Task: estimate the TASK result for neon in Im-3m, No. 229 (ε_biax = +3% in the (001) plane, all other strains zero).
Answer: electron band mass 0.78 mₑ
As measured, unstrained Ne (solid, Fm-3m) has an electron mass of 0.5 m_e (from Wannier series of CH3I impurity, impurity exciton spectra).

Task: estimate the r2SCAN meta-GGA result for MgMoN2 in P63/mmc, No. 194 (uniaxial strain ε = +0.5% along [11-20]).
Answer: electron band mass 0.60 mₑ

Task: estimate the r2SCAN+D3(BJ)-ATM result for C10H6As4Se4 in Fmmm, No. 69.
Answer: electron band mass 0.41 mₑ

Task: estimate the HSE06 hybrid DFT result for Mg3Hg4Se7 in R3m, No. 160.
Answer: electron band mass 0.07 mₑ

Task: estimate the rVV10 result for carbon dioxide phase III (at a pressure of 2 GPa).
Answer: electron band mass 0.74 mₑ

Task: estimate the r2SCAN+D3(BJ) result for Se2S in P1, No. 1 ((001) plane strained biaxially by -3.6%).
Answer: electron band mass 0.34 mₑ

Q: What does revTPSS give for Ga2BN3 in Imm2, No. 44 (at a pressure of 10 GPa)?
A: The electron band mass is 0.28 mₑ.

Task: estimate the r2SCAN+D3(BJ) result for C6F6 in P21/c, No. 14.
Answer: electron band mass 0.68 mₑ

Task: estimate the DFT (PBEsol) result for Mg3Hg5S8 in R3m (at 3 GPa).
Answer: electron band mass 0.06 mₑ

Q: What does DFT (PBEsol) give for PbCd2SeTe2 in P3m1, No. 156 (at a pressure of 2 GPa) (remark: doubtful)?
A: The electron band mass is 0.60 mₑ.

Task: estimate the TASK result for CdBr3 in C2 (remark: doubtful).
Answer: electron band mass 3.27 mₑ

Task: estimate the DFT (PBEsol) result for cadmium aluminate in P21/m, No. 11.
Answer: electron band mass 0.34 mₑ

Q: What does r2SCAN meta-GGA give for CsMg4SbP2 in P4/mmm?
A: The electron band mass is 0.35 mₑ.

Task: estimate the DFT (PBEsol) result for Cs2GeBr3Cl2I in Cm, No. 8.
Answer: electron band mass 0.33 mₑ

Task: estimate the LMBJ result for selenium trioxide in Ama2, No. 40.
Answer: electron band mass 0.94 mₑ

Q: What does WC give for Mg6Te5Se in C2/m, No. 12 (-3.6% [010] uniaxial strain, lateral dimensions fixed)?
A: The electron band mass is 0.22 mₑ.